Relaxed structures from a DFT study of one triplet O2 molecule in amorphous ZrSiO4

They can include metastable forms, forms that only their symmetry keeps from distorting, and reference structures, such as a clean host or a free molecule. Many lattices were held, and may come from another functional. Learned potentials proposed many of the starting structures, and made any amorphous part.

A cell of the film with one added O2 (74 O, 18 Si and 18 Zr atoms, net moment 2 μB), relaxed in r2SCAN+rVV10:
110
Lattice="11.027 0.1144 0.3811 0.112 11.259 0.0168 0.3667 0.0094 11.611" pbc="T T T"
Zr 6.774 9.528 0.304
Zr 1.769 8.116 0.543
O 3.038 1.896 0.812
O 6.288 1.701 0.941
O 2.131 4.206 0.948
Zr 10.151 1.596 1.124
Si 8.912 4.348 1.107
O 9.893 5.655 1.079
O 3.68 7.172 1.068
Zr 9.765 7.747 1.083
O 4.883 9.991 1.099
Zr 3.331 11.049 1.446
O 7.446 4.906 1.494
O 7.798 8.316 1.575
O 0.918 6.675 1.765
O 0.201 0.225 1.94
O 11.04 9.09 1.981
O 9.965 3.493 2.075
O 7.091 10.644 2.116
Si 6.964 0.994 2.202
O 2.604 9.367 2.238
Zr 0.508 4.837 2.251
O 8.516 1.408 2.519
O 5.125 4.306 2.507
Zr 3.414 3.288 2.586
Si 6.389 5.323 2.679
O 5.86 6.855 2.722
Zr 4.25 8.16 2.829
O 4.004 1.129 2.904
O 1.317 2.845 3.051
Si 10.948 10.218 3.129
O 2.445 5.005 3.424
O 9.348 10.194 3.513
O 8.947 7.342 3.563
Zr 7.549 8.945 3.62
O 6.426 1.405 3.731
O 5.385 9.403 3.875
O 7.369 5.152 4.009
O 0.676 9.841 4.166
Si 4.863 1.378 4.265
O 10.122 5.097 4.284
O 3.245 7.411 4.306
Si 8.72 5.99 4.417
Si 0.846 2.158 4.468
Zr 8.661 0.676 4.567
O 10.42 1.58 4.673
O 4.336 2.866 4.654
Si 2.71 5.954 4.721
O 2.054 1.152 4.872
O 7.371 10.473 5.182
O 6.907 7.988 5.349
O 1.222 6.139 5.401
O 4.634 0.384 5.489
O 0.74 3.296 5.629
O 3.782 5.296 5.72
Zr 5.602 9.642 5.966
O 8.726 6.138 6.051
Si 11.216 9.966 6.116
O 9.72 10.585 6.126
O 8.112 1.431 6.331
Zr 10.422 4.797 6.482
Zr 2.698 0.359 6.559
Zr 4.578 3.775 6.646
O 11.225 8.473 6.727
O 3.635 9.803 6.723
O 1.056 10.82 6.673
Si 0.961 7.014 6.809
O 6.493 3.34 6.867
Zr 7.31 7.265 7.251
Si 7.86 2.651 7.377
O 9.098 3.668 7.395
O 5.416 8.103 7.423
O 3.448 2.209 7.518
O 2.369 7.184 7.507
O 6.266 10.919 7.719
Zr 8.384 10.863 7.653
O 10.977 6.073 7.888
O 8.119 8.891 7.872
O 4.652 4.568 8.444
Zr 3.58 8.471 8.414
O 7.865 1.693 8.716
O 6.853 5.942 8.684
O 1.896 9.471 8.991
O 9.768 10.842 9.037
Si 3.512 1.912 9.133
O 2.392 0.71 9.175
Si 5.7 11.048 9.254
O 4.977 1.316 9.506
Si 5.846 4.957 9.476
O 4.566 9.986 9.476
O 9.237 6.873 9.653
Si 1.906 10.66 10.024
O 3.103 3.12 10.099
O 6.619 3.669 10.069
O 6.957 11.013 10.316
O 3.512 7.638 10.364
Si 9.917 10.721 10.608
Zr 7.514 2.092 10.73
O 5.186 5.619 10.808
O 8.737 6.712 10.76
O 0.583 7.758 11.016
O 11.447 11.123 11.009
O 6.135 8.024 11.136
Si 4.803 7.115 11.224
O 9.293 9.396 11.283
O 9.112 0.721 11.42
O 0.973 2.355 11.386
O 2.653 10.317 11.43
Si 2.45 2.922 11.572
O 9.075 3.241 11.553

A cell of the film with one added O2 (74 O, 18 Si and 18 Zr atoms, net moment 2 μB), relaxed in r2SCAN+rVV10:
110
Lattice="10.8465 -0.001 -0.0939 0.0028 11.5066 -0.1715 -0.0939 -0.1767 11.2405" pbc="T T T"
Zr 10.607 0.564 0.04
Si 5.479 2.206 0.172
O 8.999 3.378 0.158
Si 2.291 7.482 0.322
O 9.243 8.343 0.364
O 6.598 1.089 0.494
O 6.252 6.463 0.472
O 3.605 6.671 0.753
O 7.901 10.407 0.862
O 9.002 5.758 0.997
O 9.153 1.092 1.335
Si 5.072 7.04 1.377
Si 7.683 0.458 1.517
Zr 2.915 1.206 1.49
O 1.976 2.957 1.544
O 1.348 7.978 1.533
O 5.127 8.654 1.5
O 4.858 2.742 1.582
Si 8.875 4.188 1.571
Si 8.794 9.292 1.637
Zr 0.117 6.16 1.802
O 3.58 10.842 1.835
O 0.799 0.683 2.004
O 7.447 3.905 2.216
O 10.35 4.178 2.313
O 10.113 10.092 2.293
Si 4.296 9.584 2.563
O 5.097 6.241 2.816
O 8.029 8.466 2.753
O 10.389 7.412 3.032
Si 0.074 11.402 3.044
O 7.26 0.467 3.065
Zr 5.546 4.047 3.055
O 1.608 5.68 3.079
O 3.274 8.478 3.283
Zr 1.644 3.607 3.357
Zr 1.131 8.719 3.525
O 5.282 10.12 3.703
O 2.832 1.842 3.815
O 3.586 4.392 3.767
O 1.305 10.657 3.77
O 10.011 0.804 4.099
O 5.383 2.048 4.144
Zr 3.379 6.438 4.169
O 8.554 5.698 4.26
Zr 8.879 7.654 4.43
Zr 6.137 0.141 4.689
O 8.595 3.042 4.733
O 6.323 4.426 4.791
Si 3.965 1.996 4.977
O 10.458 9.038 4.972
Si 7.893 4.491 5.105
O 1.719 7.516 5.083
Si 9.109 1.589 5.176
O 0.795 3.119 5.15
O 7.578 8.78 5.38
O 7.912 0.66 5.811
O 4.296 0.652 5.868
O 4.003 6.527 5.991
O 1.596 0.201 6.13
O 3.909 3.209 6.054
O 9.842 6.972 6.439
O 5.935 10.497 6.397
O 0.792 10.991 6.538
O 9.937 1.773 6.609
Zr 0.523 8.242 6.631
Si 0.382 2.9 6.688
O 8.025 4.836 6.675
Si 7.006 9.324 6.738
O 10.653 4.261 7.198
Si 4.441 3.44 7.567
O 6.304 8.145 7.578
O 1.449 2.249 7.68
O 2.327 8.547 7.714
O 8.163 10.009 7.706
O 6.066 3.52 7.788
Zr 9.349 5.615 7.827
Zr 4.675 0.046 7.931
Zr 3.413 6.69 7.881
Zr 8.283 0.623 8.038
O 3.809 4.762 8.174
O 10.775 9.292 8.224
O 4.044 2.069 8.372
O 2.714 11.357 8.45
O 6.474 0.87 8.459
O 1.428 6.109 8.54
O 8.398 2.777 8.945
O 5.017 9.975 8.986
Si 6.917 3.637 9.145
Si 5.71 8.523 9.073
O 9.171 7.219 9.182
O 4.663 7.319 9.297
Zr 1.706 9.814 9.297
O 7.596 5.105 9.393
Zr 2.263 1.848 9.464
Zr 9.186 9.271 9.568
O 10.354 4.618 9.702
Si 1.147 5.074 9.744
O 9.036 -0.063 9.767
O 10.761 1.996 9.931
Si 9.654 3.149 10.001
O 2.032 3.792 10.006
O 7.031 8.48 10.041
O 6.059 3.144 10.426
O 2.452 8.445 10.5
O 0.015 9.971 10.691
Zr 7.842 6.664 10.778
O 1.72 0.419 10.94
O 3.981 1.379 10.876
O 1.148 6.054 11.11

A cell of the film with one added O2 (74 O, 18 Si and 18 Zr atoms, net moment 2 μB), relaxed in r2SCAN+rVV10:
110
Lattice="10.8465 -0.001 -0.0939 0.0028 11.5066 -0.1715 -0.0939 -0.1767 11.2405" pbc="T T T"
O 1.2 6.208 -0.095
Zr 10.616 0.543 0.046
Si 5.473 2.203 0.169
O 8.966 3.386 0.191
Si 2.263 7.466 0.31
O 6.257 6.481 0.423
O 9.235 8.387 0.372
O 6.615 1.111 0.495
O 3.59 6.642 0.669
O 8.994 5.786 1.012
O 7.849 10.417 0.963
O 9.171 1.083 1.333
Si 5.044 6.998 1.322
Si 7.687 0.489 1.542
Zr 2.91 1.203 1.484
O 1.945 2.937 1.546
O 1.359 7.985 1.541
O 5.1 8.609 1.494
O 4.84 2.714 1.585
Si 8.855 4.217 1.59
Si 8.785 9.302 1.67
Zr 0.098 6.188 1.843
O 3.531 10.809 1.786
O 0.809 0.639 2.015
O 7.425 3.929 2.228
O 10.335 4.199 2.326
O 10.119 10.089 2.341
Si 4.282 9.58 2.525
O 5.03 6.146 2.725
O 8.033 8.417 2.757
O 7.272 0.58 3.09
Zr 5.521 4.017 3.063
O 1.607 5.67 3.08
O 10.412 7.454 3.086
Si 0.075 11.419 3.091
O 3.27 8.499 3.291
Zr 1.619 3.592 3.361
Zr 1.154 8.784 3.546
O 5.293 10.188 3.608
O 2.807 1.834 3.815
O 3.558 4.366 3.791
O 1.285 10.72 3.896
O 9.974 0.829 4.091
O 5.346 2.062 4.169
Zr 3.336 6.409 4.173
O 8.619 5.703 4.268
Zr 8.899 7.685 4.455
Zr 6.136 0.171 4.683
O 8.622 3.058 4.743
O 6.352 4.436 4.774
O 5.461 7.809 4.784
Si 3.921 1.988 4.995
O 6.39 7.03 4.974
O 10.524 9.057 5.028
Si 7.925 4.503 5.098
O 1.724 7.516 5.053
Si 9.092 1.594 5.192
O 0.781 3.119 5.158
O 7.834 9.132 5.33
O 7.874 0.718 5.847
O 4.252 0.629 5.857
O 3.889 3.196 6.082
O 3.81 6.319 6.058
O 9.822 6.962 6.446
O 5.942 10.512 6.362
O 9.941 1.738 6.62
Zr 0.545 8.186 6.64
Si 0.387 2.858 6.695
O 8.031 4.844 6.674
Si 7.119 9.445 6.694
O 10.652 4.207 7.242
O 6.471 8.188 7.474
O 1.465 2.168 7.645
Si 4.426 3.421 7.593
O 2.334 8.494 7.708
O 8.201 10.103 7.739
O 6.051 3.542 7.799
Zr 9.361 5.594 7.84
Zr 4.667 0.03 7.896
Zr 3.363 6.614 7.946
Zr 8.294 0.688 8.085
O -0.035 9.415 8.217
O 3.77 4.693 8.275
O 6.464 0.865 8.446
O 4.052 2.036 8.381
O 2.695 11.333 8.393
O 1.369 6.081 8.579
O 5.028 9.925 8.896
O 8.368 2.8 8.974
Si 5.791 8.507 8.955
Si 6.893 3.676 9.161
O 9.237 7.23 9.184
O 4.786 7.273 9.168
Zr 1.723 9.804 9.261
Zr 2.258 1.828 9.444
O 7.591 5.138 9.389
Zr 9.219 9.29 9.519
O 10.31 4.612 9.738
O 9.013 -0.059 9.828
Si 1.097 5.047 9.786
O 10.721 1.984 9.936
Si 9.624 3.142 10.039
O 1.971 3.754 10.022
O 7.078 8.507 9.974
O 6.037 3.168 10.438
O 2.438 8.377 10.439
O 0.04 9.948 10.652
Zr 7.86 6.704 10.774
O 1.723 0.416 10.922
O 3.983 1.363 10.87

A cell of the film with one added O2 (74 O, 18 Si and 18 Zr atoms, net moment 2 μB), relaxed in r2SCAN+rVV10:
110
Lattice="10.8465 -0.001 -0.0939 0.0028 11.5066 -0.1715 -0.0939 -0.1767 11.2405" pbc="T T T"
Zr 10.578 0.526 -0.039
Si 5.425 2.167 0.119
O 9.017 3.375 0.133
Si 2.27 7.543 0.316
O 6.533 1.04 0.435
O 6.226 6.467 0.442
O 9.167 8.375 0.359
O 3.559 6.687 0.744
O 8.995 5.781 0.951
O 7.72 10.359 1.007
O 9.094 1.003 1.205
Si 5.036 7.035 1.343
Zr 2.863 1.168 1.442
Si 7.608 0.449 1.495
O 4.813 2.703 1.532
O 1.91 2.898 1.49
Si 8.868 4.213 1.528
O 5.096 8.647 1.484
O 1.349 8.011 1.56
Si 8.72 9.274 1.676
Zr 0.112 6.214 1.786
O 0.773 0.574 1.94
O 3.564 10.843 1.874
O 7.428 3.918 2.146
O 10.338 4.213 2.281
O 10.03 10.093 2.325
Si 4.315 9.588 2.575
O 5.084 6.214 2.765
O 8.036 8.397 2.816
O 7.211 0.652 3.039
Zr 5.52 4.018 2.983
O 1.631 5.671 2.985
Si 0.012 11.41 3.033
O 10.432 7.417 3.081
Zr 1.594 3.62 3.3
O 3.3 8.506 3.344
Zr 1.167 8.717 3.62
O 5.373 10.136 3.645
O 3.568 4.359 3.728
O 2.735 1.841 3.803
O 1.161 10.682 3.903
O 9.925 0.935 3.958
O 5.275 2.077 4.097
O 8.523 5.731 4.189
Zr 3.432 6.391 4.167
Zr 8.901 7.621 4.505
Zr 6.096 0.23 4.646
O 8.673 3.178 4.633
O 6.297 4.411 4.715
O 8.495 10.276 4.683
Si 3.871 2.019 4.955
Si 7.857 4.536 5.04
Si 9.067 1.709 5.1
O 0.793 3.224 5.129
O 1.806 7.379 5.097
O 10.627 8.831 5.138
O 7.388 8.253 5.622
O 9.299 10.606 5.567
O 4.243 0.666 5.832
O 7.734 1.016 5.797
O 3.866 3.228 6.045
O 4.15 6.511 5.956
O 5.938 10.477 6.328
O 9.863 6.797 6.442
O 9.955 1.734 6.499
Si 0.375 2.864 6.641
O 7.947 4.837 6.619
Zr 0.67 7.906 6.757
Si 6.8 9.165 6.766
O 10.597 4.157 7.259
Si 4.438 3.443 7.545
O 1.462 2.174 7.58
O 5.866 8.178 7.653
O 2.444 8.506 7.738
O 7.985 9.869 7.711
O 6.065 3.466 7.759
Zr 9.269 5.52 7.822
Zr 4.596 0.049 7.886
Zr 3.638 6.747 7.868
Zr 8.17 0.555 7.952
O 3.889 4.8 8.174
O -0.028 9.258 8.196
O 4.016 2.073 8.344
O 2.631 11.371 8.309
O 1.444 6.156 8.424
O 6.406 0.829 8.471
O 8.388 2.761 8.919
Si 6.898 3.601 9.127
O 9.133 7.194 9.138
O 4.904 10.075 9.105
Si 5.568 8.612 9.234
Zr 1.698 9.839 9.251
Zr 2.205 1.858 9.403
O 7.547 5.085 9.378
O 4.581 7.371 9.538
Zr 9.175 9.227 9.456
O 9.036 -0.094 9.637
O 10.343 4.646 9.697
Si 1.135 5.14 9.661
O 2.002 3.833 9.888
O -0.08 2 9.987
Si 9.659 3.154 9.965
O 7.004 8.514 10.007
O 6.027 3.112 10.397
O 2.425 8.562 10.554
O -0.035 9.935 10.6
O 1.695 0.352 10.846
O 3.917 1.364 10.821
Zr 7.808 6.676 10.759
O 1.131 6.138 11.026

A cell of the film with one added O2 (74 O, 18 Si and 18 Zr atoms, net moment 2 μB), relaxed in r2SCAN+rVV10:
110
Lattice="10.8465 -0.001 -0.0939 0.0028 11.5066 -0.1715 -0.0939 -0.1767 11.2405" pbc="T T T"
Zr 10.586 0.578 -0.018
Si 5.477 2.154 0.171
O 9.107 3.328 0.176
Si 2.303 7.521 0.332
O 9.243 8.45 0.292
O 6.547 0.969 0.443
O 6.3 6.595 0.521
O 3.633 6.743 0.773
O 9.087 5.78 0.924
O 9.096 0.914 1.254
O 7.695 10.307 1.258
Zr 2.88 1.182 1.435
Si 5.084 7.133 1.409
O 1.947 2.917 1.529
Si 8.926 4.226 1.539
O 3.189 10.666 1.541
Si 7.595 0.43 1.568
O 4.899 2.694 1.598
O 1.375 8 1.563
O 5.107 8.754 1.553
Si 8.82 9.227 1.681
Zr 0.185 6.178 1.834
O 0.751 0.653 1.966
O 7.482 3.975 2.159
O 10.386 4.203 2.311
Si 4.103 9.7 2.446
O 10.129 10.025 2.358
O 8.266 8.103 2.685
O 5.109 6.306 2.829
Zr 5.58 4.07 3.037
O 1.697 5.654 3.045
Si 0.052 11.401 3.043
O 7.157 0.839 3.054
O 10.567 7.364 3.16
O 3.299 8.55 3.339
Zr 1.652 3.607 3.35
O 4.847 10.727 3.429
Zr 1.184 8.781 3.595
O 6.598 9.145 3.674
O 3.63 4.394 3.783
O 2.823 1.884 3.859
O 1.253 10.74 3.888
O 9.916 0.81 4.014
O 7.385 10.062 4
Zr 3.44 6.439 4.208
O 5.356 2.253 4.252
O 8.763 5.601 4.267
Zr 9.042 7.526 4.549
Zr 6.056 0.315 4.668
O 6.39 4.589 4.724
O 8.558 3.022 4.755
Si 3.918 2.138 5.039
Si 9.075 1.564 5.15
O 0.749 3.153 5.126
Si 7.94 4.498 5.102
O 1.815 7.509 5.096
O 10.55 8.992 5.117
O 7.634 8.254 5.718
O 7.865 0.68 5.809
O 4.297 0.785 5.915
O 4.072 6.519 6.034
O 3.841 3.332 6.141
O 5.898 10.396 6.261
O 10.046 6.787 6.431
O 9.956 1.677 6.559
Si 0.387 2.816 6.658
O 8.037 4.844 6.677
Zr 0.67 8.113 6.711
Si 6.919 9.213 6.761
O 10.641 4.111 7.296
O 1.504 2.126 7.559
Si 4.46 3.488 7.633
O 6.046 8.194 7.664
O 2.44 8.554 7.749
O 8.085 9.976 7.673
O 6.093 3.522 7.802
Zr 9.382 5.555 7.837
Zr 4.658 0.051 7.888
Zr 8.276 0.6 7.99
Zr 3.571 6.751 7.952
O 0.004 9.383 8.221
O 3.924 4.825 8.309
O 6.467 0.86 8.37
O 4.067 2.092 8.397
O 2.696 -0.131 8.519
O 1.483 6.142 8.511
O 8.411 2.784 8.949
O 9.178 7.228 9.119
O 4.987 10.085 9.092
Si 6.933 3.63 9.169
Si 5.66 8.626 9.207
Zr 1.735 9.875 9.303
Zr 2.244 1.845 9.394
O 7.596 5.102 9.439
O 4.656 7.402 9.515
Zr 9.222 9.273 9.469
O 9.001 -0.092 9.736
O 10.376 4.654 9.725
Si 1.178 5.111 9.722
O -0.075 1.991 9.931
O 2.021 3.79 9.931
Si 9.692 3.163 9.975
O 7.073 8.565 10.031
O 6.088 3.093 10.442
O 2.412 8.468 10.489
O 0.015 9.995 10.63
Zr 7.863 6.708 10.77
O 1.709 0.412 10.861
O 3.953 1.383 10.874
O 1.199 6.066 11.107

A cell of the film with one added O2 (74 O, 18 Si and 18 Zr atoms, net moment 2 μB), relaxed in r2SCAN+rVV10:
110
Lattice="10.8453 0.2097 0.1719 0.2125 11.2093 -0.0007 0.1742 0.0019 11.5786" pbc="T T T"
O 3.551 1.134 0.204
Zr 4.044 7.815 0.304
O 9.508 1.033 0.447
O 3.222 9.615 0.436
Zr 10.57 5.25 0.762
Zr 7.165 10.298 0.76
O 1.178 0.304 0.867
Si 2.97 11.147 0.933
O 5.954 8.781 0.963
O 6.795 1.112 1.132
O 10.219 7.238 1.059
Si 10.509 0.377 1.546
O 10.274 10.015 1.482
O 1.363 4.933 1.631
O 7.774 5.527 1.927
O 4.931 2.478 2.047
Zr 6.582 7.152 1.978
Si 10.006 8.505 2.01
O 4.558 6.877 2.145
O 8.393 8.585 2.417
O 3.439 11.052 2.492
O 9.965 4.509 2.67
O 6.704 10.521 2.903
O 10.242 1.058 2.979
Si 8.391 4.55 3.046
Zr 6.438 1.345 3.088
O 7.569 3.141 3.233
Si 4.303 3.262 3.311
O 10.986 8.379 3.317
O 2.714 3.208 3.441
Zr 1.137 4.41 3.524
O 4.998 4.701 3.647
O 3.698 8.62 3.835
Si 3.267 10.147 3.815
O 6.377 7.648 4.083
O 1.675 10.147 4.249
Zr 4.294 6.726 4.252
Zr 7.98 9.794 4.332
O 2.43 5.8 4.381
Si 0.434 9.138 4.424
O 7.821 0.663 4.508
O 5.187 2.401 4.494
O 8.186 5.126 4.587
O 10.736 3.177 4.771
O 9.99 10.335 4.797
O 4.157 11.065 4.834
Zr 9.708 1.341 4.935
Zr 6.507 3.89 5.2
O 10.702 5.982 5.274
O 8.903 8.045 5.37
O 0.573 8.095 5.693
O 5.79 5.654 5.777
O 8.338 2.875 5.872
O 2.41 1.815 5.959
Zr 7.043 7.201 6.037
O 7.126 9.761 6.135
Si 3.429 0.557 6.176
Zr 9.748 4.285 6.15
O 3.635 7.162 6.248
Si 10.033 7.219 6.214
Zr 1.82 6.286 6.363
O 1.292 4.206 6.492
O 10.411 1.164 6.876
O 8.698 6.178 6.935
O 4.665 1.131 7.034
O 2.867 10.591 6.956
Si 2.101 2.945 7.1
O 6.159 3.312 7.189
O 7.596 0.796 7.63
O 6.041 7.689 7.574
Si 7.431 10.43 7.613
O 3.543 3.402 7.715
O 10.801 6.906 7.711
Si 4.885 2.509 7.854
O 9.31 3.897 8.101
O 8.722 9.654 8.239
O 1.236 2.268 8.279
O 2.441 6.098 8.267
Zr 4.292 7.221 8.348
Si 10.986 1.271 8.382
O 6.077 10.242 8.439
Zr 7.722 2.548 8.499
Si 2.505 10.242 8.491
O 2.509 8.629 8.605
O 1.083 10.948 8.802
Zr 9.123 5.768 9.084
O 5.54 2.184 9.282
O 9.8 1.686 9.442
O 4.963 5.703 9.387
O 3.709 10.834 9.414
Zr 1.249 7.169 9.588
O 8.434 7.499 9.631
O 7.424 4.851 9.718
Si 9.135 8.964 9.671
Si 5.158 10.154 9.741
O 10.722 8.8 9.857
O 4.892 8.548 9.982
O 10.777 5.85 10.293
O 7.727 2.199 10.534
O 2.774 3.732 10.533
Si 6.025 5.242 10.529
O 8.546 9.801 10.91
O 5.949 10.936 10.927
Si 9.306 2.177 10.971
O 1.729 3.276 10.981
O 2.609 7.021 11.021
O 5.52 3.946 11.344
Zr 5.512 1.985 11.462
O 9.816 3.615 11.463
O 6.111 6.483 11.584

A cell of the film with one added O2 (74 O, 18 Si and 18 Zr atoms, net moment 2 μB), relaxed in r2SCAN+rVV10:
110
Lattice="10.8453 0.2097 0.1719 0.2125 11.2093 -0.0007 0.1742 0.0019 11.5786" pbc="T T T"
O 3.513 1.168 0.176
Zr 3.973 7.835 0.237
O 3.199 9.672 0.176
O 9.443 1.103 0.66
O 1.151 0.328 0.778
Zr 10.475 5.269 0.825
Zr 7.097 10.212 0.79
Si 2.937 11.134 0.825
O 5.799 8.759 0.979
O 6.752 1.019 1.116
O 10.321 7.25 1.295
O 10.321 9.98 1.322
O 1.325 4.726 1.522
Si 10.537 0.329 1.569
O 7.858 5.552 1.765
O 1.899 8.117 1.809
Zr 6.481 7.084 1.906
O 4.988 2.455 2.009
Si 9.827 8.593 1.966
O 4.435 6.862 2.104
O 8.191 8.605 2.096
O 3.37 10.888 2.376
O 1.674 7.31 2.704
O 9.942 4.561 2.774
Si 8.341 4.628 3.011
O 6.772 10.508 2.999
O 10.388 0.819 3.095
Zr 6.506 1.341 3.061
O 7.583 3.181 3.177
Si 4.357 3.246 3.266
O 2.775 3.114 3.392
Zr 1.174 4.285 3.466
O 10.254 8.856 3.548
O 5.037 4.696 3.555
Si 3.255 10.115 3.782
O 3.808 8.637 3.919
O 6.324 7.477 4.017
Zr 4.278 6.68 4.227
O 1.657 10.012 4.199
O 7.981 0.728 4.412
O 2.446 5.613 4.438
Zr 8.152 9.862 4.388
O 5.247 2.396 4.457
O 7.95 5.289 4.458
Si 0.327 9.239 4.624
O 4.054 11.202 4.706
O 10.908 3.131 4.76
Zr 9.809 1.386 4.983
Zr 6.561 3.863 5.177
O 10.687 5.86 5.353
O 10.087 10.506 5.39
O 8.849 8.026 5.525
O 0.551 7.972 5.636
O 8.469 2.977 5.772
O 5.664 5.524 5.822
Zr 7.029 7.003 5.92
O 2.395 1.795 6.136
O 7.2 9.982 6.072
Si 3.455 0.556 6.15
O 3.573 7.151 6.192
Si 9.983 7.105 6.256
Zr 9.989 4.122 6.359
Zr 1.811 6.232 6.353
O 1.309 4.145 6.691
O 8.693 6.008 6.926
O 2.969 10.494 6.858
O 4.737 1.113 6.958
O 10.469 1.675 7.006
O 6.273 3.259 7.194
Si 2.185 2.925 7.299
O 6.005 7.734 7.353
Si 7.495 10.491 7.606
O 7.718 0.843 7.672
O 10.759 6.87 7.749
Si 4.99 2.456 7.83
O 3.663 3.381 7.783
O 2.444 6.098 8.246
O 8.757 9.673 8.227
Si 0.21 1.193 8.329
O 9.339 3.867 8.271
Zr 4.3 7.24 8.251
Si 2.522 10.224 8.391
O 6.139 10.268 8.423
O 1.391 2.297 8.563
Zr 7.756 2.554 8.621
O 2.477 8.62 8.56
O 1.09 10.952 8.605
Zr 9.063 5.792 9.119
O 5.622 2.095 9.263
O 4.989 5.721 9.265
O 3.725 10.844 9.297
Zr 1.215 7.157 9.547
O 9.877 1.638 9.609
O 8.372 7.537 9.615
O 7.389 4.831 9.75
Si 9.108 8.992 9.671
Si 5.159 10.151 9.686
O 4.896 8.533 9.885
O 10.691 8.797 9.887
O 10.685 5.916 10.363
Si 5.942 5.214 10.474
O 7.756 2.23 10.64
O 8.491 9.832 10.899
O 5.896 10.907 10.917
O 2.582 6.977 10.957
Si 9.328 2.175 11.089
O 5.39 3.911 11.239
Zr 5.486 1.946 11.451
O 9.885 3.607 11.521
O 6.001 6.448 11.544

A cell of the film with one added O2 (74 O, 18 Si and 18 Zr atoms, net moment 2 μB), relaxed in r2SCAN+rVV10:
110
Lattice="10.8453 0.2097 0.1719 0.2125 11.2093 -0.0007 0.1742 0.0019 11.5786" pbc="T T T"
O 3.597 1.079 0.23
Zr 3.844 7.815 0.309
O 3.033 9.624 0.268
O 9.594 0.846 0.371
Zr 10.366 5.286 0.791
Si 2.976 11.104 0.924
O 1.258 0.49 1.034
Zr 7.072 10.056 0.999
O 10.054 7.269 1.121
O 5.911 8.485 1.132
O 6.792 0.93 1.241
Si 10.574 0.325 1.542
O 1.226 4.956 1.529
O 10.758 9.914 1.455
O 7.774 5.409 1.803
O 5.007 2.498 2
Zr 6.16 6.654 1.978
Si 10.059 8.579 2.029
O 4.061 7.007 2.191
O 8.53 9.049 2.435
O 3.604 10.759 2.402
O 9.917 4.576 2.753
O 10.037 0.996 2.907
Zr 6.372 1.304 3.144
Si 4.44 3.507 3.129
Si 8.336 4.551 3.064
O 6.537 10.489 3.139
O 5.197 4.96 3.174
O 7.597 3.105 3.301
O 2.863 3.577 3.312
O 1.781 1.399 3.381
Zr 1.102 4.521 3.45
O 10.879 8.267 3.415
Si 3.434 10.084 3.856
O 6.361 7.399 3.956
O 4.16 8.731 4.211
O 1.848 9.768 4.153
Zr 4.204 6.758 4.319
O 1.21 0.924 4.354
O 5.166 2.675 4.432
O 2.319 5.899 4.417
Zr 8.032 9.87 4.405
O 8.037 5.214 4.545
Si 0.45 9.053 4.46
O 7.826 0.719 4.552
O 3.855 0.1 4.746
O 10.783 3.264 4.743
Zr 9.731 1.407 4.89
O 10.116 10.382 4.872
Zr 6.626 3.817 5.288
O 10.672 5.93 5.376
O 8.854 8.023 5.412
O 5.622 5.502 5.694
O 0.512 8.054 5.773
O 8.44 2.932 5.91
Zr 7.017 7.011 5.876
Si 3.477 0.613 6.213
O 2.472 1.891 6.192
O 7.184 9.827 6.193
Zr 9.94 4.205 6.334
O 3.545 7.132 6.288
Si 9.961 7.181 6.269
Zr 1.747 6.283 6.432
O 1.313 4.189 6.686
O 10.462 1.431 6.893
O 8.646 6.078 6.934
O 2.982 10.559 6.92
O 4.78 1.159 6.983
O 6.242 3.314 7.299
Si 2.167 2.98 7.358
O 5.992 7.603 7.383
O 7.639 0.799 7.664
Si 7.447 10.436 7.683
O 10.701 6.881 7.782
Si 4.978 2.464 7.926
O 3.625 3.355 7.967
Si 0.165 1.119 8.24
O 9.305 3.89 8.246
O 2.397 6.09 8.317
Zr 4.28 7.202 8.305
O 8.715 9.717 8.405
Si 2.524 10.214 8.445
O 1.259 2.303 8.504
O 6.085 10.21 8.491
Zr 7.774 2.492 8.622
O 2.456 8.607 8.582
O 1.095 10.942 8.672
Zr 8.983 5.803 9.113
O 4.941 5.616 9.23
O 5.655 1.996 9.305
O 3.718 10.795 9.39
O 9.788 1.634 9.467
Zr 1.158 7.151 9.6
O 8.322 7.533 9.69
O 7.352 4.825 9.832
Si 9.071 8.975 9.82
Si 5.145 10.08 9.778
O 10.664 8.795 9.95
O 4.852 8.467 9.968
O 10.626 5.861 10.326
Si 5.842 5.101 10.465
O 7.771 2.162 10.666
Si 9.366 2.085 11.035
O 2.471 6.962 11.049
O 5.908 10.754 11.038
O 8.511 9.717 11.134
O 5.335 3.773 11.202
Zr 5.569 1.836 11.479
O 9.93 3.485 11.563
O 5.716 6.263 11.61
